Computed values

Task: estimate the r²SCAN result for TiZrWN3 (P-6) (lattice parameters set to TiNbWN3 values).
Answer: mean distance to the nearest neighbour 2.159 Å and mean distance from the Zr site to its 6 nearest neighbours 2.249 Å

Task: estimate the PET-OMAD-S (machine-learned potential) result for Ca2WO5 (C2).
Answer: lowest optical phonon at the zone centre (negative if imaginary) 149.5 cm⁻¹

Q: What does GGA-PBEsol give for Heusler TiCo2Al (Fm-3m)?
A: The volume is 12.0 Å³/atom.

Q: What does HSE06 give for W3Mn (Fm-3m)?
A: The net magnetic moment is 0.54 μB/atom.

Q: What does MS0 give for GaAl2Sb3 (I-4m2) (pressurized to 1 GPa)?
A: The volume is 29.0 Å³/atom.

Task: estimate the PBE0 result for ScSbO3 (R3m).
Answer: volume 14.9 Å³/atom

Task: estimate the PBEsol+DMFT result for MnZnGa (P4/nmm).
Answer: largest lasting moment of a d shell in the paramagnet 2.838 μB and largest instantaneous moment of a d shell 3.165 μB

Q: What does MS-PBEl give for Zr4PtGa (I422)?
A: The calculated band gap is 0.00 eV.

Q: What does HSE06 give for ordered Mg0.5Zn0.5KH2F (I4/mmm)?
A: The calculated band gap is 2.11 eV.

Q: What does MACE-MPA-0 (machine-learned potential) give for Ta2Si3C4Ge (I-4m2)?
A: The formation energy is 0.13 eV/atom.

Task: estimate the SevenNet-l3i5 (machine-learned potential) result for Ti2CuIn (P4/mmm) (remark: without LO-TO splitting).
Answer: highest zone-center phonon frequency 230 cm-1

Q: What does LDA give for RaPbWO6 (P312)?
A: The calculated band gap is 1.23 eV.

Q: What does PET-MAD-S 1.6 (machine-learned potential) give for KBrCl2 (P6_3/mmc)?
A: The shear modulus (Hill average) is 1.30 GPa, the Young's modulus (Hill average) is 3.77 GPa, the elastic constant C11 is 12.25 GPa, the elastic constant C12 is 8.22 GPa, the elastic constant C13 is 11.87 GPa and the elastic constant C33 is 27.92 GPa.

Q: What does PET-OMat-S (machine-learned potential) give for Li2CdI4 (I-42m)?
A: The shear modulus (Hill average) is 4.41 GPa, the Young's modulus (Hill average) is 11.24 GPa, the elastic constant C11 is 11.26 GPa, the elastic constant C12 is 5.32 GPa, the elastic constant C13 is 7.31 GPa and the elastic constant C33 is 13.52 GPa.

Experimentally, CaF2 (Fm-3m) has a formation enthalpy of -1220 kJ/mol (298 K).
Q: What does HSE06 give for CaF2 (P4_2/mnm) (remark: doubtful: it includes the strain energy of another functional's geometry)?
A: The formation energy is -4.03 eV/atom.

Q: What does HISS give for La2Rh2AlSi (P4mm)?
A: The calculated band gap is 0.00 eV.